Compound & Symmetry & System & Method & Remark & Hole effective mass m$_{h}$* harmonically averaged over directions [mₑ] \\
\hline
cubic lithium gallium nitride & Ia$\bar{3}$, no. 206 & - & r2SCAN+D3(BJ) & - & 0.716 \\
trigonal Cd$_{5}$HgS$_{4}$Se$_{2}$ & P3m1, no. 156 & - & r²SCAN & - & 0.299 \\
triclinic C$_{4}$H$_{20}$Cl$_{6}$Ir$_{2}$O$_{6}$ & P$\bar{1}$, no. 2 & - & HSE06+D3(BJ) & doubtful & 7.704 \\
C6H12N2S4Sn & C2/c & - & r2SCAN+rVV10 & - & 2.031 \\
monoclinic HgPb$_{2}$SnS$_{4}$ & C2/m, no. 12 & - & r²SCAN & doubtful: the gap is so narrow that the bands may be inverted & 0.272 \\
tetragonal ordered Ba$_{0.5}$Sr$_{0.5}$Se$_{0.75}$Te$_{0.25}$ & I4/mmm, no. 139 & at 6 GPa & r²SCAN & doubtful & 0.400 \\
orthorhombic ordered Cs$_{1.5}$Na$_{0.5}$PdH$_{2}$ & Amm2, no. 38 & - & GGA-PBEsol & doubtful & 1.566 \\
orthorhombic nitrogen & Immm, no. 71 & at 1.5 GPa & LAK & doubtful & 3.870 \\